{"formula": "TiN(111)/HfO₂(001)/TiN(111) heterostructure with HfO₂ in the monoclinic phase", "case": "Hf atom (bonded to 5 O at 1.99 to 2.39 Å and 1 Ti at 2.96 Å; 2.7 Å into the monoclinic HfO2(001) from the electrode's outer plane) in a stack", "xc": "PBEsol ΔSCF on r2SCAN geometries", "remark": "atoms' shifts narrowly missed their lab check; one small model of the interface; a final state screened by an electron from the metal, up to 1 eV under the poorly screened one; the oxide's binding energies are probably too high", "Hf 4f binding energy relative to gas-phase HfF₄ (solid referenced to the Fermi level, gas to the vacuum level) [eV]": -8.74}